Computed values

Q: What does DFT (r2SCAN) give for LaIrIn5 in P4/mmm?
A: The compressive thermal stress along a per unit temperature rise in a fixed cell at room temperature is 2.9 MPa/K, the b-axis thermal pressure coefficient at room temperature is 2.9 MPa/K and the compressive thermal stress along c per unit temperature rise in a fixed cell at room temperature is 2.8 MPa/K.

Q: What does DFT (r2SCAN) give for Cu2GaAlS4 in No. 82?
A: The compressive thermal stress along a per unit temperature rise in a fixed cell at room temperature is 2.3 MPa/K, the b-axis thermal pressure coefficient at room temperature is 2.3 MPa/K and the compressive thermal stress along c per unit temperature rise in a fixed cell at room temperature is 2.1 MPa/K.

Q: What does DFT (r2SCAN) give for chalcopyrite AgAlSe2 in No. 122?
A: The compressive thermal stress along a per unit temperature rise in a fixed cell at room temperature is 1.3 MPa/K, the b-axis thermal pressure coefficient at room temperature is 1.3 MPa/K and the compressive thermal stress along c per unit temperature rise in a fixed cell at room temperature is 0.88 MPa/K.

Task: estimate the DFT (r2SCAN) result for WC-type MoN in P-6m2.
Answer: compressive thermal stress along a per unit temperature rise in a fixed cell at room temperature 7.5 MPa/K, b-axis thermal pressure coefficient at room temperature 7.5 MPa/K and compressive thermal stress along c per unit temperature rise in a fixed cell at room temperature 10.9 MPa/K

Task: estimate the DFT (r2SCAN) result for scheelite-type BaMoO4 in I41/a.
Answer: compressive thermal stress along a per unit temperature rise in a fixed cell at room temperature 1.9 MPa/K, b-axis thermal pressure coefficient at room temperature 1.9 MPa/K and compressive thermal stress along c per unit temperature rise in a fixed cell at room temperature 2.5 MPa/K

Q: What does DFT (r2SCAN) give for BaGa4O7 in P63/m?
A: The compressive thermal stress along a per unit temperature rise in a fixed cell at room temperature is 2.9 MPa/K, the b-axis thermal pressure coefficient at room temperature is 2.9 MPa/K and the compressive thermal stress along c per unit temperature rise in a fixed cell at room temperature is 2.3 MPa/K.

Q: What does r2SCAN+rVV10 give for Ta2Se in P4/nmm?
A: The compressive thermal stress along a per unit temperature rise in a fixed cell at room temperature is 3.3 MPa/K, the b-axis thermal pressure coefficient at room temperature is 3.3 MPa/K and the compressive thermal stress along c per unit temperature rise in a fixed cell at room temperature is 1.6 MPa/K.

Q: What does DFT (r2SCAN) give for LaCoIn5 in No. 123?
A: The compressive thermal stress along a per unit temperature rise in a fixed cell at room temperature is 3.3 MPa/K, the b-axis thermal pressure coefficient at room temperature is 3.3 MPa/K and the compressive thermal stress along c per unit temperature rise in a fixed cell at room temperature is 3.3 MPa/K.